DFT results

Formula	Theory	Hirshfeld partial charge on the Rh atom of the first reactant [e]	Second-reactant N-N bond length for the bond that reacts [Å]	N–N Mayer BO (reacting bond of reactant 2)	Hirshfeld atomic charge of N at the reaction center in reactant 2 [e]
oxidative addition reaction RhCl(CO)2 + N2H4 → Rh(NH2)2Cl(CO)2 in the gas phase	ωB97X-D3(BJ)	0.27	1.42	1.08	-0.23